First-principles data

(C6H8N2)(C6Br2F4) (P-1) by HSE06 hybrid DFT → computed band gap 4.20 eV
Cl2PdS (P-1, no. 2) by r2SCAN+rVV10 → computed band gap 1.58 eV
CdLi2O4Pb (I-42m, no. 121) by HSE06 hybrid DFT → computed band gap 2.05 eV
BaNa2S4Si (I-42m, no. 121) by HSE06 hybrid DFT → computed band gap 3.98 eV
Ti4AuZnC2 (P-6m2) by r2SCAN meta-GGA → computed band gap 0.00 eV
Ba5Bi2OS (P4/mmm, no. 123) by r2SCAN+rVV10 → computed band gap 0.76 eV
Co6GeLa12 (Im-3, no. 204) by r2SCAN meta-GGA → computed band gap 0.00 eV
Cl2CuFeI2 (C2, no. 5) by HSE06 hybrid DFT → computed band gap 1.79 eV
Br6SrZn2 (C2/c, no. 15) by HSE06 hybrid DFT → computed band gap 4.71 eV
In2NiSc (I4/mmm, no. 139) by r2SCAN meta-GGA → computed band gap 0.00 eV
Ir2Ni (C2/m, no. 12) by HSE06 hybrid DFT → computed band gap 0.00 eV
AsCaPPd2 (I4/mmm, no. 139) by HSE06 hybrid DFT → computed band gap 0.00 eV